Calculated properties

Compound, Symmetry, Theory, Remark, Energy of formation [eV/atom]
monoclinic Cu2InScO4, P2/m, DFT-LDA, -, -2.01
orthorhombic ordered W0.25Mo0.75S2, Imm2, PET-OMat-S+D3(BJ) (machine-learned potential), -, -1.00
tetragonal GeSn2ZnO4, P4mm, DFT-LDA, doubtful: it includes the strain energy of another functional's geometry, -1.25
trigonal Zr3Ta2, P3m1, GGA-PBEsol, -, 0.21